Computed values

compound & functional & remark & formation energy (against CH4(g), H2O(g) and H2(g)) [eV] \\
\hline
CCCHCHCHCO* on Ir(100) & optB88-vdW//rev-vdW-DF2 & the same calculation in rev-vdW-DF2 missed its lab check & 5.69 \\